dissociative electron attachment to gas-phase CH3CF3 yielding CF3CH2⁻ + H, parent molecule: 1,1,1-trifluoroethane by ωB97M-V//ωB97X-D3(BJ) (remark: not checked against measurements) -> minimum energy thermochemically required for the reaction at 0 K 3.01 eV
the gas-phase dissociative ionization e⁻ + Fe(CO)4(NCMe) → Fe(CO)3(NCMe)⁺ + CO + 2 e⁻, NCMe: acetonitrile by ωB97M-V//ωB97X-D3(BJ) (remark: not checked against measurements; far from the other functionals; the double hybrid and the other functionals disagree; a ground state's spin is unsure) -> minimum energy thermochemically required for the reaction at 0 K 6.79 eV
gas-phase ion-pair formation e⁻ + InMe(OMe) → In(OMe)⁺ + CH3⁻ + e⁻ by B2GP-PLYP-D3(BJ)//ωB97X-D3(BJ) (remark: not checked against measurements) -> minimum energy thermochemically required for the reaction at 0 K 8.93 eV
gas-phase dissociative ionization e⁻ + n-C3F7OCF=CF2 → n-C3F7 + CF2CFO⁺ + 2 e⁻, parent molecule: perfluoro(propyl vinyl ether) by ωB97M-V//ωB97X-D3(BJ) -> minimum energy thermochemically required for the reaction at 0 K 11.69 eV
gas-phase dissociative ionization e⁻ + Hdmap → dmap⁺ (rearranged) + H + 2 e⁻, parent molecule: 1-dimethylamino-2-propanol, dmap: 1-dimethylamino-2-propoxyl radical by PBE0-D3(BJ)//ωB97X-D3(BJ) -> minimum energy thermochemically required for the reaction at 0 K 9.18 eV
the gas-phase ion-pair formation e⁻ + RhO(OH)2 → Rh(OH)2⁺ + O⁻ + e⁻ by PBE0-D3(BJ)//ωB97X-D3(BJ) (remark: not checked against measurements; a ground state's spin is unsure) -> minimum energy thermochemically required for the reaction at 0 K 11.56 eV
gas-phase electron-impact dissociative ionization PbBr + e⁻ → Pb⁺ + Br + 2e⁻ by B2GP-PLYP-D3(BJ)//ωB97X-D3(BJ) (remark: not checked against measurements) -> minimum energy thermochemically required for the reaction at 0 K 9.82 eV
gas-phase dissociative electron attachment e⁻ + CH2=CMeCOOMe → CH3C(CH2)C(O)OCH2⁻ + H, parent molecule: methyl methacrylate by ωB97M-V//ωB97X-D3(BJ) (remark: not checked against measurements) -> minimum energy thermochemically required for the reaction at 0 K 3.58 eV
gas-phase dissociative ionization e⁻ + Ir(allyl)(CO)3 → Ir(allyl)(CO)2 + CO⁺ + 2 e⁻ by r2SCAN-D4//ωB97X-D3(BJ) (remark: not checked against measurements) -> minimum energy thermochemically required for the reaction at 0 K 14.86 eV
e + NiHI → H + NiI+ + 2e (dissociative ionization, gas phase) by r2SCAN-D4//ωB97X-D3(BJ) (remark: not checked against measurements; an electronic state is unsure; a ground state's spin is unsure) -> minimum energy thermochemically required for the reaction at 0 K 10.69 eV
the gas-phase dissociative electron attachment e⁻ + MoCl2Br2 → MoClBr2 + Cl⁻ by PBE0-D3(BJ)//ωB97X-D3(BJ) (remark: not checked against measurements) -> minimum energy thermochemically required for the reaction at 0 K -0.06 eV
dissociative electron attachment to gas-phase InHFCl yielding H⁻ and InFCl by B2GP-PLYP-D3(BJ)//ωB97X-D3(BJ) (remark: not checked against measurements) -> minimum energy thermochemically required for the reaction at 0 K 2.27 eV
gas-phase dissociative electron attachment e⁻ + Ir(acac)3 → Ir(acac)2 + acac⁻, acac: acetylacetonato by B2GP-PLYP-D3(BJ)//ωB97X-D3(BJ) (remark: not checked against measurements) -> minimum energy thermochemically required for the reaction at 0 K 0.66 eV
gas-phase dissociative ionization e⁻ + ZnCl(hmds) → ZnCl⁺ + hmds + 2 e⁻, hmds: bis(trimethylsilyl)amido by PBE0-D3(BJ)//ωB97X-D3(BJ) (remark: not checked against measurements) -> minimum energy thermochemically required for the reaction at 0 K 12.76 eV
the gas-phase dissociative electron attachment e⁻ + PtO3 → PtO2⁻ + O by PBE0-D3(BJ)//ωB97X-D3(BJ) (remark: not checked against measurements) -> minimum energy thermochemically required for the reaction at 0 K -0.23 eV
e + TiOF → O + TiF+ + 2e (dissociative ionization, gas phase) by r2SCAN-D4//ωB97X-D3(BJ) (remark: not checked against measurements; an electronic state is unsure) -> minimum energy thermochemically required for the reaction at 0 K 14.06 eV